Computed values

Within mBEEF, a neutral Al vacancy (next to 6 Al, 3 Mo, 1 Ta and 2 Ti) in TiTaMo2Al8 (Imm2) (36-atom cell) is found to have a near-Fermi-level density of states (DOS, window half-width ≈ 0.4 eV) of 0.548 states/eV per atom.